Calculated properties

rVV10 run on FePb2C6As6 (space group No. 162) finished: formation energy per atom = 1.15 eV per atom
LDA run on LaTaN2O (space group P3221) finished: formation energy per atom = -2.32 eV per atom
PBEsol run on D1a WNi4 finished: formation energy per atom = -0.13 eV per atom
RPA@r2SCAN run on TiMoN2 (space group R-3m) finished: formation energy per atom = -0.97 eV per atom